NbWMo4 (Cmm2), (100) surface, 7.9 Å film by HISS → density of states N(E) averaged over approximately EF ± 0.2 eV 0.632 states/eV per atom
CoNiCu3 intermetallic (#160), (11-20) facet, 7.4 Å thick film by r2SCAN+rVV10 → work function Φ 4.48 eV
Zr6CoSn2 intermetallic (#189) by r²SCAN → density of states N(E) averaged over approximately EF ± 0.4 eV 0.972 states/eV per atom
TiRuAgAl intermetallic (#119), Ru_Ag^{0} center, 36-site supercell, all Δμ = 0 relative to the elemental phases by rev-vdW-DF2 (remark: doubtful: it includes the strain energy of another functional's geometry) → E_form -1.91 eV
palladium nickel germanide (Pd3NiGe8) (#5) by r²SCAN → formation energy -0.13 eV atom⁻¹
Ta5VSn2 intermetallic (#115) by HSE12s → density of states N(E) averaged over approximately EF ± 0.4 eV 0.800 states/eV per atom
Ca2MgSbBi (#36) by PET-OMat-S+D3(BJ) (machine-learned potential) (remark: without LO-TO splitting) → top zone-centre optical mode 264 cm⁻¹
barium magnesium sulfide (BaMgS2) (#59), (100) facet, 12.5 Å thick film by mBEEF → conduction band minimum below the vacuum level 1.90 eV
manganese rhodium aluminum silicide (Mn4Rh8AlSi3) (#221) by PBEsol → ρ 9.215 g/cm^3, average nearest-neighbour interatomic distance 2.551 Å, a 5.925 Å, mean bond length at the Al site for 8-fold coordination 2.594 Å, mean bond length at the Si site for 8-fold coordination 2.556 Å
ScAgGe (P-62m) by PBEsol → calculated energy band gap 0.00 eV
rubidium potassium gold antimonide (RbKAuSb) (#11), Ba_Rb center, 1/8 substitution by MACE-MPA-0 (machine-learned potential) → substitutional energy -0.54 eV
potassium dithiomolybdate (#15), (001) facet, 12.3 Å thick film by HSE06 → conduction band minimum below the vacuum level 3.19 eV
ordered Sc0.875Al0.125N (#10) by r²SCAN → calculated widest DOS gap near the Fermi level EF 0.482 eV, calculated HOMO-LUMO energy gap ΔEHL 0.482 eV
FrHPo (#38), S_Po center, 1/12 substitution by mBEEF → calculated HOMO-LUMO energy gap ΔEHL 0.000 eV
L12 Pt3V, Mn_V center, 1/8 substitution by r²SCAN → density of states N(E) averaged over approximately EF ± 0.4 eV 0.855 states/eV per atom, degree of spin polarisation around EF 50.65 %, net μ_spin per cell 13.99 μB, largest on-site spin moment 4.246 μB
MnP-type nickel monosilicide (#62), (001) facet, 5.5 Å thick film by LDA → work function Φ 4.37 eV; vs measured: NiSi (Pnma): work function 4.7 eV
V2W2S5Te3 (#156), Cu_i^{0} center, simulation box of 36 atoms by r2SCAN+rVV10 → density of states N(E) averaged over approximately EF ± 0.4 eV 0.317 states/eV per atom, degree of spin polarisation around EF -4.81 %, net μ_spin per cell 5.619 μB, largest on-site spin moment 1.312 μB
ullmannite-type BiIrSe, (001) facet, 6.3 Å thick film by HSE12s+SOC → calculated minimum direct energy gap 0.717 eV
tantalum vanadium boride (TaVB4) (#191) by HSE12s → calculated energy band gap 0.00 eV
Mn2FePtNi2 intermetallic (#99) by PET-OMat-S (machine-learned potential) → incompressibility 175 GPa
ScInN2 (P3m1), (11-20) surface, 5.3 Å film by PBEsol → IP 4.49 eV
cerium chromium manganese oxide (CeCr4Mn3O12) (#204), v_Cr^{0} center, simulation box of 40 atoms by PBEsol (remark: not the ground state; doubtful) → degree of spin polarisation around EF 82.85 %, net μ_spin per cell 44 μB
Ti6RuCu5 intermetallic (#35), (010) facet, 6.5 Å thick film by LDA → density of states N(E) averaged over approximately EF ± 0.2 eV 0.854 states/eV per atom
Ta2Mo2CN (P-3m1), O substituting for C, 1 in 4 by AM05 → density of states N(E) averaged over approximately EF ± 0.4 eV 0.616 states/eV per atom